Mg4Te3I2 in I-4m2 / Meep, on r2SCAN+rVV10 with the gap of HSE06 / extinction ratio of the wire grid at 193 nm: 27.9 dB / pass-axis transmittance of the wire grid at 193 nm: 28 %
Sr₂TaO₄ in #139 / DFT-r2SCAN / reflectance difference between polarizations at 633 nm: 24 points / average interband ε2 from 800 to 2500 nm: 4.0 / average 700–1350 nm optical absorption per particle volume for a small spherical nanoparticle in water: 30.0 μm² per μm³ / average 400–700 nm optical absorption per particle volume for a small spherical nanoparticle in water: 8.0 μm² per μm³
MgAl₂SiN₄ in #4 / DD-r2SCANH / DD-r²SCANH Eg(min. direct) − Eg(fundamental): 0.07 eV
GdMnFeO5 in Pbam, (201) surface / DFT-r2SCAN / surface energy γ: 1.21 J m⁻²